Calculated properties

hydroxylated cubic bixbyite In$_2$O$_3$(111) at a bridging OH coverage of 3.4 per nm², band of the antisymmetric C-H stretch of CH3 bonded to Si (6 modes per cell) at the reacting site after the step O-H* + SiMe3(NMe2) → O-SiMe3* + HNMe2, cell area 1.8 nm² by rev-vdW-DF2 (remark: such values missed their lab check in r2SCAN+rVV10; the product may have lower forms) => harmonic wavenumber (intensity-weighted mean) 2994 cm-1